First-principles data

LAK on r2SCAN geometries run on amorphous In-Ga-Zn-O (In:Ga:Zn = 1:2:1), metal atom (of those within 4 Å) whose 1s level changes most at interstitial H (charge +1) (remark: such values missed their lab check; a learned potential made the glass; some sites include a lasting rearrangement of the glass) finished: magnitude of the ⁶⁷Zn quadrupole coupling constant C_Q, averaged over 13 sites where the metal is Zn = 27.1 MHz, minimum magnitude of the ⁶⁷Zn quadrupolar coupling constant C_Q over 13 sites where that atom is Zn = 18.5 MHz, ⁶⁷Zn NMR quadrupolar coupling magnitude abs(C_Q), highest of 13 Zn sites = 54.9 MHz, standard deviation (1σ) of the magnitude of the ⁶⁷Zn quadrupolar coupling constant C_Q over 13 Zn sites = 10.1 MHz, mean abs(C_Q) of ⁷¹Ga for 9 sites with Ga as that atom = 18.3 MHz, magnitude of the weakest ⁷¹Ga NMR quadrupolar coupling C_Q among 9 such Ga sites = 11.9 MHz